Simulation summary

We ran PET-MAD-S 1.6 (machine-learned potential) on Ti$_4$Mo$_3$ intermetallic (Cm, no. 8) (+1% (010) biaxial strain) and found that its energy difference ΔE with respect to the unstrained lattice is 2.415 meV per atom and its mean biaxial stress (tension positive) is 2.280 GPa. We ran PET-OMat-S (machine-learned potential) on the calcium niobium sulfide CaNb$_2$S$_6$ (C2/m, no. 12) (-3% uniaxial strain parallel to [100]) and found that its energy difference ΔE with respect to the unstrained lattice is 3.355 meV per atom and its tension-positive uniaxial stress is -1.280 GPa. We ran r2SCAN on chalcopyrite CdGeAs2 (I-42d) (-1.5% biaxial strain in the (110) plane) and found that its energy difference ΔE with respect to the unstrained lattice is 4.239 meV per atom and its mean biaxial stress (tension positive) is -1.764 GPa. When Sc$_4$Co$_2$NiZn intermetallic (R$\bar{3}$m, no. 166) (+3% uniaxial strain parallel to [1$\bar{1}$00]) is calculated with MACE-MPA-0 (machine-learned potential), the energy difference ΔE with respect to the unstrained lattice is 4.924 meV per atom and the tension-positive uniaxial stress is 3.196 GPa.